Calculated properties

## LuLaSe3 (Cmcm)
r2SCAN+rVV10 results
cell volume per atom: 27 Å3/atom